Simulation summary

| Formula | Symmetry | System | Method | E_g (r2SCAN+U starting point of G0W0) [eV] |
|---|---|---|---|---|
| NiPd3O6 | Pbam | start: r²SCAN+U | DFT (r2SCAN+U) | 0.38 |
| CuPd3O4 | Pmna, #53 | start: r²SCAN+U | DFT (r2SCAN+U) | 0.24 |
| delafossite CuFeO2 | R-3m | start: r²SCAN+U | DFT (r2SCAN+U) | 1.07 |